Calculated properties

Formula  Symmetry  Case  Theory  Result
(001) BaIrIn₂ surface  Cmcm, orthorhombic  t_film = 16.1 Å  HSE03+SOC  density of states within about 0.2 eV of the Fermi level 0.447 states/eV per atom
KNa2Cu3P2  R-3m  Zn substituting for Cu, 1 in 12  optPBE-vdW  substitution energy 0.55 eV
SrRh2Sn2  P4/nmm  (100) surface, 9.0 Å film  PET-OMAD-S (machine-learned potential)  surface energy 1.01 J/m²
Sr₂Bi₂O₂Te₃  C2/m, monoclinic  -  BEEF-vdW  calculated widest gap near the Fermi level 0.994 eV; calculated gap between filled and empty levels 0.994 eV